Simulation summary

Cl₆CsIn₂Tl₃ (C2/m) was studied in r2SCAN+rVV10, where its electron band mass equals 0.54 m0.

HfNbS₄ (P2/m) was studied in r2SCAN+rVV10, where its mean Bader charge on hafnium atoms equals 2.15 e, its mean Bader charge on niobium atoms equals 1.91 e and its mean Bader charge on sulfur atoms equals -1.02 e.